formula, space group, method, remark, net spin moment [μB/atom]
CaSiAsBr3, P3m1, r2SCAN+D3, -, 0.00
NaZr2N3, "P-3m1, no. 164", DFT-r2SCAN, -, 0.00
TbAl4, Imma, DFT-r2SCAN, 4f moments left out, 0.00
MgGa2SiN4, Pmn21, DFT-r2SCAN, -, 0.00
Sc3CoC4, Immm, DFT-r2SCAN, -, 0.00
BaCoGe2O6, "Pmmm, no. 47", r2SCAN+U, -, 0.00
Na6MgCH4I8, "F-43m, no. 216", DFT-r2SCAN, -, 0.00
Nb4C2PBr2, "R3m, no. 160", r2SCAN+rVV10, -, 0.00
K2LiVF6, "Fm-3m, no. 225", r2SCAN+U, the magnetic order is undecided, 0.20
In2TeCl6, "Fm-3m, no. 225", r2SCAN+rVV10, -, 0.00
Sr3Al4Ge4, "Immm, no. 71", DFT-r2SCAN, -, 0.00
rhombohedral lead zirconium oxide, "R3c, no. 161", DFT-r2SCAN, -, 0.00
Pb2InCl5, "I4/mcm, no. 140", r2SCAN+rVV10, -, 0.00
Mn3Pd3Ge2As, P-62m, DFT-r2SCAN, -, 1.18
Hg2CdCl2F4, "P-3m1, no. 164", r2SCAN+D4, -, 0.00
TbCo2Si2, "I4/mmm, no. 139", DFT-r2SCAN, 4f moments left out, 0.00
tantalum oxide phosphate, "Ama2, no. 40", DFT-r2SCAN, -, 0.00
Cs2GaBrF4, "P4/mmm, no. 123", r2SCAN+rVV10, -, 0.00
KTlSb2Te4, "R-3m, no. 166", r2SCAN+rVV10, -, 0.00
Rb2AuNbS4, P21/m, r2SCAN+rVV10, -, 0.00
SrBi2O6, "P-31m, no. 162", rev-vdW-DF2, -, 0.00
loellingite iron diarsenide, -, DFT-r2SCAN, -, 0.00
Ba15Be4O12Te7, "R-3m, no. 166", DFT-r2SCAN, -, 0.00
NaTaN2, "R-3m, no. 166", DFT-r2SCAN, -, 0.00
Cs2NaGaI6, "Fm-3m, no. 225", r2SCAN+rVV10, -, 0.00
Pb3V4O13, P3, DFT-r2SCAN, -, 0.00
MgBeSi2C3, "P63/mmc, no. 194", DFT-r2SCAN, -, 0.00
1T-germanium(II) iodide, -, r2SCAN+D4, -, 0.00
AcBe2Si2, "I4/mmm, no. 139", DFT-r2SCAN, -, 0.00
KHg, "P-1, no. 2", DFT-r2SCAN, -, 0.00
Li4MgSeS2, "R3m, no. 160", DFT-HSE06, -, 0.00
LiSi(HF2)F4, "C2/c, no. 15", r2SCAN+rVV10, -, 0.00